Computed values

α-Al₂O₃ (space group R3̄c, No. 167), Fe_Al center, charge +2, spin 3/2, about C3 symmetry, nucleus: Al with 6 O at 1.82 to 2.03 Å, 2.84 Å from the atom with the most spin, mean of 3 alike / DD-PBE0 on HSE06 geometries (remark: the isotropic part lacks core polarization) / ²⁷Al isotropic hyperfine coupling constant: 3.76 MHz / axial part b of the aluminum-27 hyperfine interaction (A∥ = A_iso + 2b): 1.13 MHz